DD-PBE0 on HSE06 geometries run on wurtzite GaN [P63mc], Os on Ga's site, charge +2, spin 1/2, about Cs symmetry, nucleus: Ga with 4 N at 1.92 to 2.01 Å, 3.19 Å from the atom with the most spin (remark: the isotropic part lacks core polarization) finished: isotropic ⁶⁹Ga hyperfine coupling a = -7.90 MHz, axial ⁶⁹Ga hyperfine coupling b (A∥ = a + 2b) = -0.40 MHz